PBE run on MnFeCo6Pt2Ni6 (I-42m, no. 121) (remark: doubtful: it includes the strain energy of another functional's geometry) finished: formation energy referenced to the P-4m2 phases of FeCo3PtNi3 and MnCo3PtNi3 = -0.103 meV/atom